Calculated properties

wurtzite AlN, Va_{N}, μ_tot(q = -1) = 0 μB, μ_tot(q = -2) = 1 μB / HSE06 + one-dimensional multiphonon theory (remark: the spin is unsure; a lower electronic state was found; the carrier changes its orbital on the way; depends on where the coupling is taken; such values missed their lab check badly, and real capture can be far faster) / direct multiphonon capture cross-section at 300 K (electron capture at charge -1) 1.6e-21 cm² / direct multiphonon capture cross-section at 150 K (electron capture at charge -1) 9.9e-24 cm² / direct multiphonon capture cross-section at 450 K (electron capture at charge -1) 1.5e-20 cm² / direct multiphonon capture coefficient at 300 K (electron capture at charge -1) 3.5e-14 cm³/s / activation energy of the capture cross-section near 300 K (electron capture at charge -1) 0.16 eV
diamond cubic Si, Va_{Si}–Li_{i} complex, μ_tot(q = 0) = 3 μB, μ_tot(q = -1) = 2 μB / r2SCAN + one-dimensional multiphonon theory with HSE06 coupling (remark: the spin is unsure; from an extrapolated curve; other routes probably dominate; such values missed their lab check badly, and real capture can be far faster) / direct multiphonon capture cross-section at 300 K (hole capture at charge -1) 6.7e-17 cm²
4H-SiC (P63mc), Tc_{Si}, Si(k) site, total magnetization 2 μ_B (q = +1) and 1 μ_B (q = 0) / HSE06 + one-dimensional multiphonon theory (remark: from an extrapolated curve; other routes probably dominate; depends on where the coupling is taken; such values missed their lab check badly, and real capture can be far faster) / direct multiphonon capture cross-section at 300 K (electron capture at charge +1) 2.3e-21 cm² / direct multiphonon capture cross-section at 150 K (electron capture at charge +1) 2.4e-21 cm² / direct multiphonon capture cross-section at 450 K (electron capture at charge +1) 4.1e-21 cm² / direct multiphonon capture coefficient at 300 K (electron capture at charge +1) 4.5e-14 cm³/s / activation energy of the capture cross-section near 300 K (electron capture at charge +1) 0.02 eV
alpha-Al2O3, P_{Al}, μ_tot(q = -3) = 1 μB, μ_tot(q = -4) = 0 μB / DD-r2SCAN + one-dimensional multiphonon theory with HSE06 coupling (remark: one charge is never the lowest (negative U); an unsure charge correction; the repulsion is overstated; such values missed their lab check badly, and real capture can be far faster) / direct multiphonon capture cross-section at 300 K (electron capture at charge -3) 8.4e-21 cm²
zinc-blende SiGe (F-43m), Y_{Si}, ordered alloy, total magnetic moment 0 μB for q = +1 and 1 μB for q = 0 / HSE06 + one-dimensional multiphonon theory (remark: one vibration describes it poorly; such values missed their lab check badly, and real capture can be far faster) / direct multiphonon capture cross-section at 300 K (hole capture at charge 0) 8e-16 cm² / direct multiphonon capture cross-section at 150 K (hole capture at charge 0) 1.9e-16 cm² / direct multiphonon capture cross-section at 450 K (hole capture at charge 0) 1.1e-15 cm² / direct multiphonon capture coefficient at 300 K (hole capture at charge 0) 1.4e-08 cm³/s / activation energy of the capture cross-section near 300 K (hole capture at charge 0) 0.03 eV
beta-Si3N4 (P63/m), C on N's site, on the N site with 3 Si neighbours at a mean 1.73 Å, net spin 1 μB at charge 0 and 0 μB at charge -1, in a metastable form at charge -1 / r2SCAN + one-dimensional multiphonon theory with HSE06 coupling (remark: from an extrapolated curve; other routes probably dominate; such values missed their lab check badly, and real capture can be far faster) / direct multiphonon capture cross-section at 300 K (hole capture at charge -1) 1.7e-16 cm²
monoclinic HfO2 (P21/c), Br_{O}, on O bonded to 3 Hf at 2.08 Å on average, magnetization 0 μB per cell at charge +1 and 1 μB per cell at charge 0 / DD-r2SCAN + one-dimensional multiphonon theory with HSE06 coupling (remark: from an extrapolated curve; near or past the s-wave limit, so it only shows fast capture; such values missed their lab check badly, and real capture can be far faster) / direct multiphonon capture cross-section at 300 K (electron capture at charge +1) 1.7e-12 cm²
CuAu-I ordered InGaAs2 (P-4m2), Pt on Ga's site, net spin 0 μB at charge +1 and 1 μB at charge 0 / HISS + one-dimensional multiphonon theory with HSE06 coupling (remark: the spin is unsure; such values missed their lab check badly, and real capture can be far faster) / direct multiphonon capture cross-section at 300 K (hole capture at charge 0) 2.5e-14 cm²
alpha-quartz SiO2 (P3221), interstitial Ag, net spin 0 μB at charge +1 and 1 μB at charge 0 / DD-r2SCAN + one-dimensional multiphonon theory with HSE06 coupling (remark: one charge is never the lowest (negative U); one vibration describes it poorly; from an extrapolated curve; near or past the s-wave limit, so it only shows fast capture; such values missed their lab check badly, and real capture can be far faster) / direct multiphonon capture cross-section at 300 K (electron capture at charge +1) 1.4e-14 cm²
monoclinic Ga2O3, C_{O}, O site with Ga coordination number 3 and average bond distance 1.87 Å, supercell moment 0 μB for charge +2, 1 μB for charge +1, metastable atomic arrangement for charge +2 / DD-r2SCAN + one-dimensional multiphonon theory with HSE06 coupling (remark: one charge is never the lowest (negative U); a lower electronic state was found; other routes probably dominate; depends on where the coupling is taken; such values missed their lab check badly, and real capture can be far faster) / direct multiphonon capture cross-section at 300 K (electron capture at charge +2) 6.4e-20 cm²
hafnium zirconium oxide HfZrO4 (Pc), Mn_{Hf}, μ_tot(q = 0) = 3 μB, μ_tot(q = -1) = 4 μB / DD-r2SCAN + one-dimensional multiphonon theory with HSE06 coupling (remark: the host also self-traps holes; near or past the s-wave limit, so it only shows fast capture; such values missed their lab check badly, and real capture can be far faster) / direct multiphonon capture cross-section at 300 K (hole capture at charge -1) 2e-15 cm²
hexagonal GaN, O_{i}, μ_tot(q = -1) = 1 μB, μ_tot(q = -2) = 0 μB, q = -2 in a metastable atomic configuration / DD-r2SCAN + one-dimensional multiphonon theory with HSE06 coupling (remark: one charge is never the lowest (negative U); depends on where the coupling is taken; such values missed their lab check badly, and real capture can be far faster) / direct multiphonon capture cross-section at 300 K (electron capture at charge -1) 5.2e-19 cm²